Computed values

ZrSe2 (Pca21), neutral Se vacancy (3-fold site), 24-atom cell, Se-rich by DFT-PBEsol => formation energy 2.96 eV
ThPd2Si2 (I4/mmm), nickel replacing palladium, substitution level 1/10 by DFT-PBEsol => DOS within ~0.4 eV of EF 0.502 states/eV per atom
stibnite antimony trisulfide by DFT (LDA) => calculated Eg^dir 1.237 eV [experiment: smallest direct gap 1.72 eV (single crystal, direct, optical absorption)]
CoAuAl3 (P3m1), (11-20) surface plane, 6.1 Å thick layer by DFT-PBE => work function φ 4.44 eV
titanium (P6/mmm) by DFT-r2SCAN => DOS within ~0.2 eV of EF 0.808 states/eV per atom, Fermi velocity averaged over the Fermi surface 2.160 10⁵ m/s
α-CdSO4 (Pmn21), (100) surface, 13.2 Å film by DFT-PBE => calculated Eg^dir 3.101 eV
FeB (Pnma), (001) surface, 5.9 Å film by revPBE => work function φ 4.42 eV [experiment: FeB (Pnma): work function 3.6 eV]
BeGeAs2 (R3m), (11-20) surface plane, 3.9 Å thick layer by PET-MAD-S 1.6 (machine-learned potential) => surface energy per unit area 0.68 J m⁻²
brucite MgH2O2 (P-3m1), two-dimensional structure, 3L by PBEsol+D3 => valence band maximum below the vacuum level 4.41 eV
B3N2P (Cm), neutral boron monovacancy (site 1 of 6), 36-site supercell, all Δμ = 0 relative to the elemental phases by WC (remark: doubtful: it includes the strain energy of another functional's geometry) => formation energy -0.61 eV
ordered ZnS0.5Se0.5 (P3m1), neutral selenium monovacancy (site 2 of 3), 36-site supercell, all Δμ = 0 relative to the elemental phases by DFT (LDA) (remark: doubtful: it includes the strain energy of another functional's geometry) => formation energy 4.15 eV
Sn4S7Se (Cm) by SevenNet-l3i5+D3(BJ) (machine-learned potential) => formation energy -0.52 eV per atom
Pt3Au2Cu (C2/m), (100) surface plane, 8.5 Å thick layer by MACE-MPA-0 (machine-learned potential) => surface energy per unit area 1.45 J m⁻²
ordered Sn0.5Ge0.5Se0.5Te0.5 (R3m), (11-20) surface plane, 4.2 Å thick layer by DFT-PBEsol => surface energy per unit area 0.27 J m⁻²
CaAg (Cmcm), (001) surface plane, 9.4 Å thick layer by WC => work function φ 3.17 eV
WMo2VS8 (Cm), neutral tungsten-on-molybdenum antisite defect (site 1 of 2), supercell of 24 atoms by PBE+D3(BJ) => mean outward displacement of first-shell atoms from the defect site 0.000 Å, displacement d_max of the most displaced host atom 0.007 Å